Calculated properties

formula  space group  system  functional  remark  result
clean (10-10) facet of wurtzite-phase ZnO  -  reaction SiH3(NiPr2) → SiH3* + NiPr2* (dissociative adsorption), lateral cell area of 1.34 nm²  HSE06-D3(BJ)//r2SCAN+rVV10  not checked against measurements  E_ads of the unreacted molecule (negative = bound) -1.19 eV
C_Si near the 4H-SiC(0001)/Al2O3 interface  -  0.6 Å into the 4H-SiC from interface 2, the C face, (000-1), of 4H-SiC against Al2O3, at a site bonded to 4 C, Fermi level at the VBM of 4H-SiC, against graphite and Si  HISS  one site in one model; includes a wider rearrangement of the stack; not checked against measurements  defect formation energy in charge state +2 0.52 eV; defect formation energy in charge state +1 2.31 eV; defect formation energy in charge state 0 4.40 eV; defect formation energy in charge state -1 6.29 eV
clean amorphous HfO2 after addition of HCl at 2.5 nm⁻²  -  recoil ejection of Hf from the surface, kick along the outward normal to the Hf atom, which has 5 Hf-O and 2 Hf-Cl bonds to the surface and lies 1.56 Å below the highest atom, 1.19 nm² cell at 0 K, one trajectory after a recoil of 19.06 eV, the departing fragment being the kicked atoms with any ligands that hung on them, less any that have broken away  r2SCAN molecular dynamics  may be off, as the trajectory didn't conserve energy well; a learned potential made the glass  Δz of the departing fragment at 131.8 fs 3.51 Å; Δz of the departing fragment at 185.8 fs 4.01 Å; Δz of the departing fragment at 230.8 fs 4.52 Å; Δz of the departing fragment at 263.33 fs 5.00 Å; Δz of the departing fragment at 305.67 fs 5.50 Å
CaF2  Fm-3m  Na on Ca's site next to interstitial H, in its lowest form at each charge  DD-r2SCAN  not checked against measurements  defect relaxation volume for q = 0 3.6 Å³; biaxial strain coefficient of the defect formation energy ((001) plane, tensile positive), lowest value over all orientations, charge state 0 -69 meV/%; biaxial strain coefficient of the defect formation energy ((001) plane, tensile positive), highest value over all orientations, charge state 0 -11 meV/%; strain derivative of the defect formation energy for uniaxial stress along [110] (tensile strain positive), charge state 0, minimum over defect orientations -48 meV/%; strain derivative of the defect formation energy for uniaxial stress along [110] (tensile strain positive), charge state 0, maximum over defect orientations 10 meV/%
Al-substituting Ru at the [001] symmetric tilt Σ5 (210) grain boundary in CsCl-type NiAl  -  1 solute atom per 0.73 nm²  PBEsol  not checked against measurements  Rice-Wang strengthening energy per solute atom (positive = strengthening, negative = embrittling), solute left at its as-cleaved site 1.50 eV
α-cristobalite SiO2(101) at a hydroxyl coverage of 4.9 nm⁻² (one OH per silanol Si)  -  reaction O-Ge(OEt)3* + NH3 → O-Ge(NH2)(OEt)2* + EtOH (co-reactant's ligand exchange; following O-H* + Ge(OEt)4 → O-Ge(OEt)3* + EtOH; the grafted Ge is bonded to one O of the surface), lateral cell size 1.63 nm²  HSE06-D3(BJ)//r2SCAN+rVV10 with a CCSD(T) cluster correction  not checked against measurements  binding energy of the reactant to the surface (negative if bound) -0.73 eV; E_rxn (non-interacting reactants to non-interacting products) 0.55 eV; pre-desorption reaction energy E_rxn (vs. separated reactants) -0.28 eV; energy cost of releasing the product molecule from the surface into the gas phase 0.83 eV
wurtzite AlN  P63mc  Au on Al's site, net spin 2 μB at charge 0 and 1 μB at charge -1  HSE06  -  acceptor ionization energy (0/-1) 1.99 eV; (0/-1) level's depth below the conduction band minimum 3.61 eV
O2 adsorbed on Rh(211) with a precoverage of 2.8 CH2CHCH2 nm⁻²  -  lateral cell area: 1.07 nm²  optB88-vdW//rev-vdW-DF2  the same calculation in rev-vdW-DF2 missed its lab check on clean surfaces  adsorption energy, with more negative values meaning stronger binding -2.00 eV
diamond cubic silicon  Fd-3m  sulfur on a lattice site next to gold on a lattice site, ground-state configuration in each charge state  HSE06  -  acceptor ionization energy (0/-1) 0.99 eV; rate of change with pressure of ET − EV for the (0/-1) level -5 meV/GPa; pressure coefficient of the energy separation from the (0/-1) level up to the CBM -13 meV/GPa
niobium monocarbide (NbC)  Fm-3m  gold diffusion via vacancies, Nb-site substitutional–vacancy pair, vacancy also on the Nb site  r2SCAN  this method missed its lab check; an upper bound  activation energy for diffusion with a frozen-in vacancy concentration 2.28 eV
hexagonal lanthana  P-3m1  manganese replacing lanthanum, charge +1, spin 3/2, about Cs symmetry, nucleus: O with 1 Mn at 1.83 Å and 3 La at 2.54 to 2.61 Å, 1.83 Å from the atom with the most spin  r2SCAN on HSE06 geometries  this charge is never the stable one  nuclear quadrupole coupling constant of ¹⁷O 1.48 MHz; atomic spin population (Voronoi partitioning) 0.087 electrons
bare (10-10) face of GaN  -  Ga atom (bonded to 3 C, and to N of the surface) of intact adsorbed GaMe3, adsorbed at an areal density of 1.01/nm²  r2SCAN ΔSCF on r2SCAN+rVV10 geometries  its lab check passed, but had no case like this; at best metastable, as a reacted form is lower  Ga 2p3/2 binding energy shift relative to the substrate peak -0.67 eV; Ga 2p3/2 core-level shift excluding final-state screening, relative to the same line of the substrate -0.80 eV; core-hole screening contribution to the Ga 2p3/2 BE shift relative to the substrate signal 0.13 eV
the aqueous conversion of [Zn(C6H5N3)2(H2O)4]²⁺ (octahedral, singlet, ligand bound by 2 ring N, protonated at ring N ×2) to [Zn(C6H5N3)2(H2O)3]²⁺ (trigonal bipyramidal, singlet, ligand bound by 2 ring N, protonated at ring N ×2)  -  balanced by liquid water; ligand, in any protonation state: benzotriazole  PBE0-D3(BJ)/SMD//B3LYP-D4 with no outer waters  not checked against measurements  standard Gibbs energy change (ΔG°, 25 °C) 3.7 kJ mol⁻¹
niobium-doped 2H-MoTe2 (P63/mmc) at a doping level of 2.6×10²⁰ atoms/cm³ (2% Mo-site substitution)  -  bulk layered material, ordered neutral dopants, lattice constants fixed at pristine r2SCAN+rVV10 values, SOC neglected  r2SCAN on r2SCAN+rVV10 geometries  not checked against measurements; the sampled k-points may miss some valleys  εv − εF 0.084 eV; Fermi level position below the conduction band minimum 0.948 eV
nitrogen ingress at the (111) face of platinum  -  N coverage 10.6 nm⁻² (5 per cell), least strongly bound atom, lowest-energy subsurface site at depth ≤ 2.15 Å → lowest-energy site at depth 2.15–4.3 Å, others stay on the surface  BEEF-vdW + harmonic transition-state theory on rescaled rev-vdW-DF2 geometries and vibrations  not checked against measurements  common logarithm of the first-order rate constant (s⁻¹) at 200 °C 1.8; common logarithm of the first-order rate constant (s⁻¹) at 300 °C 3.8; common logarithm of the first-order rate constant (s⁻¹) at 400 °C 5.2
3C-gallium(III) phosphide  -  phosphorus monovacancy next to tellurium replacing phosphorus, charge +1, spin 1/2, about C1 symmetry, nucleus: Ga with 3 P at 2.36 to 2.44 Å and 1 Ga at 2.70 Å, 3.74 Å from the atom with the most spin  HSE06  this charge is never the stable one; the isotropic part lacks core polarization  isotropic hf interaction constant a of ⁶⁹Ga 242 MHz; dipolar hyperfine coupling T(⁶⁹Ga) (A∥ = A_iso + 2T) 13.4 MHz
sublimation Hg2(S2CNEt2)4(s) → Hg2(S2CNEt2)4(g)  -  crystalline molecular solid, P21/c symmetry, primitive-cell Z = 2  r2SCAN+rVV10//rev-vdW-DF2  the same calculation in rev-vdW-DF2 missed its lab check on differences between like compounds  sublimation energy at 0 K without ZPE 262.8 kJ mol⁻¹; approximate solid-to-gas enthalpy change at 298 K (static energy change − 2RT) 257.8 kJ mol⁻¹
[Co(C7H5O2)(H2O)5]⁺ in aqueous solution  -  octahedral, quartet, ligand bound by 1 carboxyl O; ligand, in any protonation state: benzoate  ωB97M-V/SMD//B3LYP-D4 with 12 explicit outer waters  -  total IAO charge on the outer water molecules 0.28 e
sapphire (aluminum oxide)  -  palladium replacing aluminum, charge 0, spin 1/2, about C1 symmetry, nucleus: Pd with 6 O at 1.98 to 2.14 Å, part of the defect and with the most spin  PBEsol on HSE06 geometries  transition-metal guests' couplings missed their lab check; the orbital term is left out, and may be large  dipolar ¹⁰⁵Pd hyperfine coupling constant T (A∥ = A_iso + 2T) -36.9 MHz
an extra In atom in amorphous WO3  -  charge +3, mean over cells  r2SCAN  a learned potential made the glass  atoms-in-molecules charge of In at the migration TS 2.02 e; total magnetisation at the diffusion saddle point 0.0 μ_B; In nearest-neighbor distance at the top of the migration barrier 1.98 Å; strain energy of the glass at the transition state of migration 4.05 eV
bare Cu(111)  -  Bi atom (bonded to 3 Cu of the surface) of reacted BiCl3 (split into Bi (on Cu) and 3 × Cl (on Cu)), coverage 1.14 per nm²  RPBE ΔSCF on r2SCAN+rVV10 geometries  its lab check passed, but had no case like this; its calibration, in a metal, may not carry over; other products may be lower  Bi 4f7/2 BE (vs. EF, one-point calibration to experiment) 156.37 eV
H-covered Ge(001)-2×1  -  reaction GeH2(g) + H* → GeH3* (insertion in a surface bond) at a surface Sn atom next to Ge, lateral cell area of 2.56 nm²  r2SCAN+rVV10  not checked against measurements  E_ads of the unreacted molecule (negative = bound) -1.08 eV; overall reaction energy, from the separated reactants to the product -2.51 eV
a-In–Ga–Zn–O with cation ratio In:Ga:Zn = 10:1:1  -  O atom (bonded to 4 In; 3.87 Å from the defect) at an O vacancy holding two H (charge 0; as two H on metals; the missing O was bonded to 3 In and 1 Ga; nearest metals Ga at 1.8 Å, In at 2.3 Å, In at 2.4 Å, In at 2.5 Å and In at 3.6 Å)  r2SCAN  not checked against measurements; a learned potential made the glass; includes a lasting rearrangement of the glass; with the core hole its sign may differ  initial-state contribution to the O 1s binding energy shift from the average over O atoms in the defect-free film -0.15 eV; initial-state contribution to the O 1s binding energy shift, referenced to the same atom with no defect present -0.10 eV
amorphous In-Zn-O with In:Zn = 5:1  -  In atom (bonded to 5 O; 2.57 Å from the defect) at an O vacancy holding two H (charge 0; as two H on metals; the missing O was bonded to 3 In; nearest metals In at 1.8 Å, In at 2.2 Å, In at 2.3 Å, In at 3.1 Å and In at 3.3 Å)  r2SCAN  such values missed their lab check, which had only other elements; a learned potential made the glass; includes a lasting rearrangement of the glass  ¹¹⁵In quadrupole coupling C_Q (eQV_zz/h) -151 MHz; electric field gradient asymmetry parameter 0.55
niobium arsenide (NbAs)  I41md  free-standing 2.95 nm thick (001) film, 20 atomic planes, asymmetric terminations, upper face ending in Nb and carrying ordered F adatoms at a coverage of 8.3 nm⁻², 300 K, in-plane transport along the less conducting <100> axis, site-projected within atomic spheres  r2SCAN  -  G_layer/G_total (ballistic, layer 6 from the top, As) 0.7 %; G_layer/G_total (ballistic, layer 7 from the top, Nb) 4.1 %; G_layer/G_total (ballistic, layer 8 from the top, As) 0.5 %; G_layer/G_total (ballistic, layer 9 from the top, Nb) 3.2 %; G_layer/G_total (ballistic, layer 10 from the top, As) 0.5 %; G_layer/G_total (ballistic, layer 11 from the top, Nb) 4.1 %
diamond-cubic Ge  Fd-3m  I on Ge's site, charge +1, no free-carrier scattering, 1e20 defects/cm³  r2SCAN + T-matrix and Boltzmann transport  this method missed its lab check on dopants that give free carriers; rough, as its electronic state depends on the k-points; sensitive to a small gap between the defect's levels  ⟨τph-def⁻¹⟩ at 0.5 THz (mass difference only) 0.0063 ns⁻¹; ⟨τph-def⁻¹⟩ at 1 THz (mass difference only) 0.13 ns⁻¹; ⟨τph-def⁻¹⟩ at 1.5 THz (mass difference only) 1.2 ns⁻¹; ⟨τph-def⁻¹⟩ at 2 THz (mass difference only) 12 ns⁻¹; ⟨τph-def⁻¹⟩ at 3 THz (mass difference only) 10 ns⁻¹; ⟨τph-def⁻¹⟩ at 4 THz (mass difference only) 3.6 ns⁻¹
tungsten (W)  Im-3m  ordered alloy with Mn on 1 of 16 W sites, charge-neutral W15Mn cell with Pm-3m symmetry, uniaxial tensile loading along [100], all other stress components relaxed to zero  r2SCAN  -  true stress σ at a tensile strain of 15% 29.4 GPa; true stress σ at a tensile strain of 17.5% 28.8 GPa; true stress σ at a tensile strain of 20% 25.8 GPa
a parallel bilayer of MoSi2N4 sliding from AbBcBbA BcCaCcB to AbBcBbA CaAbAaC stacking  -  under a vertical pressure of 1 GPa, sites lettered from the bottom, anions in capitals  rev-vdW-DF2  not checked against measurements  shear domain wall energy (Frenkel-Kontorova model) 1.732 eV/nm; line energy of a tensile domain wall in the Frenkel-Kontorova model 2.902 eV/nm; Frenkel–Kontorova soliton width for a tensile wall 10.73 nm
polar orthorhombic (Pca21) ZrO2 with Mg on 6.25% of the cation sites and compensating vacancies on 3.12% of the O sites  -  (111) film at 0% biaxial strain, one quasi-random Zr30Mg2O62 cell, uniform polarization reversal through the tetragonal structure  r2SCAN+rVV10  the tetragonal structure is distorted  mean displacement of the anion sublattice relative to the cation sublattice 0.481 Å; path-averaged dynamical charge of the anion -1.98 e
cyclo[CH(SiI)CHCHCHCH]* → cyclo[CH(Si)CHCHCHCH]* + I* on the Si-terminated C49-TiSi2(021) surface (a < c < b setting)  -  -  rev-vdW-DF2  this method missed its lab check; the barrier may be too low, as DFT didn't follow the whole path  energy barrier for the surface reaction from the adsorbed initial state 0.34 eV
α-quartz germania  -  yttrium replacing germanium next to silicon replacing germanium, charge -1, C1 symmetry, local vibrational mode: the 7th highest of 7, in a phonon gap  r2SCAN  the structure may be metastable in r2SCAN  kinetic energy fraction of the mode localized on an Y atom near the defect 0.03; squared amplitude of the normalized mass-weighted eigenvector on a nearby Ge atom (smaller value of 2 such atoms) 0.03
a free-standing (001) film of 6 cation layers cut from polar orthorhombic (Pca21) Hf0.5Zr0.5O2  -  polar axis c, Hf and Zr in alternate planes, with 2 H2O taken up on each face per 26 Å² cell, faces named by its polarization as cut  r2SCAN on r2SCAN+rVV10 geometries  not checked against measurements; the film left that phase as it relaxed, and what it became depends on the search; sensitive to the arrangement of H  vacuum level offset ΔE_vac (positive polar face minus negative polar face) -0.44 eV